{"compound": "bare low-quartz SiO₂(0001) closed by Si-O-Si bridges", "system": "band of the symmetric Si-C stretch of CH3 bonded to Si (mixed with the motion of the slab's own bonds; one mode per cell) at the reacting site after the step SiMe3(NMe2) → SiMe3* + NMe2*, 1.4 nm² cell", "method": "r2SCAN+rVV10", "remark": "not checked against measurements; the product may have lower forms; less sure, as it couples to atoms that were held", "per-cell infrared absorption intensity for light polarized normal to the surface [km/mol]": 7.4}